Simulation summary

Formula	Symmetry	System	Theory	Result	measured
CuPt-ordered InGaP2	R3m	(11-20) surface, 8.0 Å film	GGA-PBEsol	calculated energy gap 1.25 eV	bulk Ga0.5In0.5P (CuPt-ordered, R3m): band gap = 1.85 eV (298 K, ordered alloy, smallest gap observed)
ordered K2Se0.5Te0.5	R-3m	-	GGA-PBEsol	lattice parameter a 5.539 Å; unit-cell edge length c 27.12 Å; theoretical density 2.510 g/cm³; average nearest-neighbor distance 3.327 Å; minimum nearest-neighbour distance 3.272 Å	-
SrZn2Ag	P4/mmm	(110) facet, 9.7 Å thick	PBE+D3	E_vac − E_F 2.97 eV	-
2H-TaS2	P63/mmc	2D slab, N = 2 layers	r2SCAN+D3(BJ)	cleavage energy 0.47 J/m²	-